Calculated properties

DFT (r2SCAN) predicts that the point defect Cd_Cu (site 1 of 4) in Cu7PdPt4 (space group P-3m1, #164) (doped with 3.57% cadmium) has a density of states within about 0.4 eV of the Fermi level of 0.382 states/eV per atom.

DFT (r2SCAN) gives the point defect Sb_Se in NbS7SeSn3 (space group P3m1, #156) (1 out of 4) a density of states within about 0.4 eV of the Fermi level of 0.180 states/eV per atom.

hybrid DFT (HSE06) predicts that the point defect Zr_Pd^{0} in Nb2PdZr2 (space group I4/mmm, #139) (25 atoms/cell) has a density of states within about 0.4 eV of the Fermi level of 0.811 states/eV per atom.

r2SCAN+SOC gives the point defect In_Al in AlCa2Rh3 (space group R-3m, #166) (1 out of 4) a density of states within about 0.4 eV of the Fermi level of 0.621 states/eV per atom.

optPBE-vdW predicts that PtSe4Ta2Te2 (space group C2/m, #12) has a density of states within about 0.4 eV of the Fermi level of 0.189 states/eV per atom.

HISS gives Au2La3Rh7 (space group C2/m, #12) a density of states within about 0.4 eV of the Fermi level of 0.453 states/eV per atom.

r2SCAN+rVV10+SOC predicts that the point defect Ca_Mg (next to 8 Pt and 4 Zn) in ordered Mg0.75Zn0.25Pt (space group C2/m, #12) (1 out of 12) has a density of states within about 0.4 eV of the Fermi level of 0.238 states/eV per atom.

DFT (r2SCAN) predicts that Co4O8Sr (space group R-3m, #166) has a density of states within about 0.4 eV of the Fermi level of 0.496 states/eV per atom, a spin polarisation near the Fermi level of -72.17 % and a largest spin moment on one atom of 0.433 μB.

BEEF-vdW gives AgAuTa16 (space group C2/m, #12) a density of states within about 0.4 eV of the Fermi level of 0.881 states/eV per atom.

hybrid DFT (HSE06) predicts that the point defect Vac_Ba^{0} in AgAuBaMg (space group R3m, #160) (32 atoms/cell) has a density of states within about 0.4 eV of the Fermi level of 0.409 states/eV per atom.

WC predicts that the point defect Bi_Fe in Ba2FeO6W double perovskite (space group Fm-3m, #225) (1 out of 4) has a density of states within about 0.4 eV of the Fermi level of 0.239 states/eV per atom, a spin polarisation near the Fermi level of -97.78 %, a net spin moment of the cell of 11 μB and a largest spin moment on one atom of 3.597 μB.

rev-vdW-DF2 gives Ta2N (ditantalum nitride) (space group P-31m, #162) a density of states within about 0.4 eV of the Fermi level of 0.381 states/eV per atom.

hybrid DFT (HSE06) gives the point defect Cl_B in B2FeMnSc (space group I-4m2, #119) (doped with 10% chlorine) a density of states within about 0.4 eV of the Fermi level of 0.277 states/eV per atom, a spin polarisation near the Fermi level of 13.67 %, a net spin moment of the cell of 20.27 μB and a largest spin moment on one atom of 2.879 μB.

DFT (PBEsol) predicts that the point defect Ge_Mo^{0} (site 2 of 3) in GeMo5Nb6 (space group C2/m, #12) (24 atoms/cell) has a density of states within about 0.4 eV of the Fermi level of 0.608 states/eV per atom.

hybrid DFT (HSE06) predicts that the point defect Cr_V in paramontroseite vanadium dioxide (space group Pnma, #62) (1 out of 8) has a density of states within about 0.4 eV of the Fermi level of 0.001 states/eV per atom, a net spin moment of the cell of 9 μB and a largest spin moment on one atom of 2.556 μB.

hybrid DFT (HSE06) predicts that C5Ta2Zr4 (space group C2/m, #12) has a density of states within about 0.4 eV of the Fermi level of 0.232 states/eV per atom.

HSEsol gives the point defect As_Si (5-fold site) in La2Pd4ScSi3 (space group C222, #21) (1 out of 9) a density of states within about 0.4 eV of the Fermi level of 0.460 states/eV per atom.

r2SCAN+rVV10+SOC predicts that a neutral Pt-on-Mo antisite in Mo2RhPt (space group P4/mmm) (32-atom cell) has a density of states within about 0.4 eV of the Fermi level of 0.724 states/eV per atom.

DFT (PBEsol) gives TaV3Pd4 (space group I4mm) a density of states within about 0.4 eV of the Fermi level of 0.938 states/eV per atom and an energy of mixing from TaPd and VPd in the P4/nmm structure of 20.55 meV/atom.

DFT-LDA predicts that D03 triiron aluminide has a density of states within about 0.4 eV of the Fermi level of 1.106 states/eV per atom, a spin polarisation near the Fermi level of -24.78 % and a largest spin moment on one atom of 2.319 μB. When Fe3Al (Fm-3m) is measured, the ordered moment is 2.16 μB (DO3, for Fe, 298 K, Fe_II site (8 Fe neighbours), spin moment, neutron diffraction).

DFT (PBEsol) gives the point defect Vac_Nb^{0} in NbRh6Zr (space group P63/mmc, #194) (48 atoms/cell) a density of states within about 0.4 eV of the Fermi level of 0.912 states/eV per atom.

hybrid DFT (HSE06) gives the point defect Cd_In in AuBaGeIn2 (space group I4mm, #107) (1 out of 10) a density of states within about 0.4 eV of the Fermi level of 0.289 states/eV per atom.

BEEF-vdW gives Pt4Cu3 (space group R3) a density of states within about 0.4 eV of the Fermi level of 0.782 states/eV per atom.

SCAN+rVV10 predicts that the point defect Zr_Ti in PPt5Ti (space group P4/mmm, #123) (1 out of 4) has a density of states within about 0.4 eV of the Fermi level of 0.504 states/eV per atom.